Simulation summary

Task: estimate the G0W0 from r2SCAN, before the exciton result for monoclinic NaBa$_{2}$O(BO$_{3}$) (C2/c).
Answer: calculated fundamental gap from G0W0 without electron–hole interaction 4.88 eV

Task: estimate the G0W0 from r2SCAN, before the exciton result for cubic perovskite potassium magnesium trichloride.
Answer: calculated fundamental gap from G0W0 without electron–hole interaction 7.94 eV

Task: estimate the G0W0 from r2SCAN, before the exciton result for YInCl4 (P2/c).
Answer: calculated fundamental gap from G0W0 without electron–hole interaction 5.71 eV

Q: What does G0W0 from r2SCAN, before the exciton give for cubic diantimony trioxide (Fd$\bar{3}$m)?
A: The calculated fundamental gap from G0W0 without electron–hole interaction is 5.06 eV.

Q: What does G0W0 from r2SCAN, before the exciton give for rhombohedral cesium dititanate (R32)?
A: The calculated fundamental gap from G0W0 without electron–hole interaction is 6.33 eV.

Task: estimate the G0W0 from r2SCAN, before the exciton result for monoclinic Cs$_{2}$NaTaTe$_{4}$ (C2).
Answer: calculated fundamental gap from G0W0 without electron–hole interaction 2.80 eV

Q: What does G0W0 from r2SCAN, before the exciton give for monoclinic K$_{2}$SnGe$_{2}$O$_{7}$ (C2/c)?
A: The calculated fundamental gap from G0W0 without electron–hole interaction is 5.54 eV.

Q: What does G0W0 from r2SCAN, before the exciton give for orthorhombic MgH(BH$_{4}$) (I2$_{1}$2$_{1}$2$_{1}$)?
A: The calculated fundamental gap from G0W0 without electron–hole interaction is 7.17 eV.

Task: estimate the G0W0 from r2SCAN, before the exciton result for Ca2PO3N (Pnma).
Answer: calculated fundamental gap from G0W0 without electron–hole interaction 6.57 eV

Q: What does G0W0 from r2SCAN, before the exciton give for Tl4TeO5 (P-1)?
A: The calculated fundamental gap from G0W0 without electron–hole interaction is 2.74 eV.

Q: What does G0W0 from r2SCAN, before the exciton give for BPO4 (P-43n)?
A: The calculated fundamental gap from G0W0 without electron–hole interaction is 10.74 eV.

Task: estimate the G0W0 from r2SCAN, before the exciton result for zinc-blende cadmium(II) sulfide.
Answer: calculated fundamental gap from G0W0 without electron–hole interaction 2.36 eV